LDA predicts that rhombohedral ordered In<sub>0.5</sub>Al<sub>0.5</sub>N (#160) has a calculated largest spacing between adjacent energy levels near the Fermi level of 0.866 eV and a calculated energy of the lowest unoccupied state relative to the highest occupied state of 0.866 eV. As measured, In0.5Al0.5N (alloy, wurtzite, P63mc) has an optical gap of 2.56 eV (film, sputtered on sapphire, degenerate n-type 10^20-10^21 cm-3, Burstein-Moss shifted).
PBEsol predicts that tetragonal ordered Cd<sub>0.5</sub>Mg<sub>0.125</sub>Zn<sub>0.375</sub>Te (#119) has a harmonic mean of the directional hole effective masses of 0.181 mₑ and an alloy formation enthalpy from the P-4m2 parent compounds CdZnTe<sub>2</sub> and CdMgTe<sub>2</sub> of 4.018 meV per atom.